At the HSE06 level, Ni2PtW (space group I-4m2) shows an average DOS within approximately ±0.2 eV of the Fermi level of 0.448 states/eV per atom and an average electron speed at the Fermi level of 4.142 10⁵ m/s.
According to r²SCAN+rVV10, Zr2TiC3 (space group I4/mmm) has an average DOS within approximately ±0.2 eV of the Fermi level of 0.118 states/eV per atom.
At the MS-B86bl level, Os3As2 (space group P-3m1) (+4.5% [0001]/[11-20] shear strain) shows an average DOS within approximately ±0.2 eV of the Fermi level of 0.686 states/eV per atom, an elastic strain energy of 8.939 meV/atom and a shear stress component of 4.106 GPa.
At the WC level, Zr2N (space group I41/amd) (biaxial ε∥ = +1.5%, (001) plane) shows an average DOS within approximately ±0.2 eV of the Fermi level of 0.458 states/eV per atom.